Q: What does HISS give for orthorhombic Au7Zn2Ga2 intermetallic in Imm2, orthorhombic?
A: The density of electronic states g(E) within roughly 0.4 eV on either side of the Fermi level is 0.229 states/eV per atom.

Q: What does BLYP give for Zn substituting for Si in FeAl3Si2 in Pbcn (1 in 8) (remark: doubtful: the average over energy may be far from the value at the Fermi level itself, and can even change the other way)?
A: The density of electronic states g(E) within roughly 0.4 eV on either side of the Fermi level is 0.297 states/eV per atom.

Q: What does DFT-HSE06 give for orthorhombic Pd6MgIn intermetallic in Cmmm, orthorhombic?
A: The density of electronic states g(E) within roughly 0.4 eV on either side of the Fermi level is 0.343 states/eV per atom.

Task: estimate the DFT-HSE06 result for tetragonal ordered W0.5Mo0.5Ni in P4/mmm, tetragonal.
Answer: density of electronic states g(E) within roughly 0.4 eV on either side of the Fermi level 0.653 states/eV per atom

Q: What does DFT-PBEsol give for α-yttrium dicarbide?
A: The density of electronic states g(E) within roughly 0.4 eV on either side of the Fermi level is 0.249 states/eV per atom.

Q: What does BLYP give for a neutral In monovacancy in tetragonal In2Cu2PdPtZr2 in P-4m2, tetragonal (32 atoms per supercell)?
A: The density of electronic states g(E) within roughly 0.4 eV on either side of the Fermi level is 0.541 states/eV per atom.

Task: estimate the DFT-HSE06 result for neutral H at an interstitial site in rhombohedral Ti2InN (titanium indium nitride) in R3m, rhombohedral (28 atoms per supercell).
Answer: density of electronic states g(E) within roughly 0.4 eV on either side of the Fermi level 0.364 states/eV per atom

Q: What does r2SCAN+D3(BJ)+SOC give for neutral Zr on the Hf site in tetragonal MgHfZr6 intermetallic in P4/mmm, tetragonal (32 atoms per supercell)?
A: The density of electronic states g(E) within roughly 0.4 eV on either side of the Fermi level is 1.133 states/eV per atom.

Task: estimate the DFT-PBEsol result for Mo on the Ti site (site 2 of 2) in rhombohedral Ti3CrC4 (titanium chromium carbide) in R-3m, rhombohedral (1-in-12 replacement) (remark: doubtful: the cells may differ in a second way, such as a distortion that only some of them made, so their differences needn't come from the stated change).
Answer: density of electronic states g(E) within roughly 0.4 eV on either side of the Fermi level 0.364 states/eV per atom, M_tot per cell 0.000 μB and largest on-site spin moment 0.000 μB

Q: What does DFT (LDA) give for orthorhombic Ca2Zn3Ge (calcium zinc germanide) in Pmc21, orthorhombic?
A: The density of electronic states g(E) within roughly 0.4 eV on either side of the Fermi level is 0.367 states/eV per atom.

Task: estimate the DFT-PBEsol result for Zn substituting for Ag (site 2 of 2) in Mg4Ag3Ga in P4/mmm (1 in 12) (remark: doubtful).
Answer: density of electronic states g(E) within roughly 0.4 eV on either side of the Fermi level 0.327 states/eV per atom

Task: estimate the r2SCAN+rVV10 result for Zn on the Ni site in γ′-trinickel aluminide in Pm-3m, cubic (1-in-24 replacement).
Answer: density of electronic states g(E) within roughly 0.4 eV on either side of the Fermi level 0.605 states/eV per atom, electron spin polarization in an energy window around EF -45.35 %, M_tot per cell 5.551 μB and largest on-site spin moment 0.388 μB

Task: estimate the DFT-r2SCAN result for a neutral Gd monovacancy in tetragonal GdPd2O4 (gadolinium palladium oxide) in I41/a, tetragonal (28 atoms per supercell).
Answer: density of electronic states g(E) within roughly 0.4 eV on either side of the Fermi level 0.488 states/eV per atom, electron spin polarization in an energy window around EF 27.69 %, M_tot per cell 16.14 μB and largest on-site spin moment 6.922 μB

Task: estimate the SCAN+rVV10 result for tetragonal Fe2ZnAl intermetallic in I4/mmm, tetragonal.
Answer: density of electronic states g(E) within roughly 0.4 eV on either side of the Fermi level 0.540 states/eV per atom, electron spin polarization in an energy window around EF -40.28 % and largest on-site spin moment 2.590 μB

Q: What does LAK give for hexagonal La2Pt8NiPd intermetallic in P-6m2, hexagonal?
A: The density of electronic states g(E) within roughly 0.4 eV on either side of the Fermi level is 0.676 states/eV per atom.

Task: estimate the DFT-PBEsol result for Zr substituting for Sc (14-fold site) in Sc4PtCu2Ga in R-3m (1 in 16).
Answer: density of electronic states g(E) within roughly 0.4 eV on either side of the Fermi level 0.705 states/eV per atom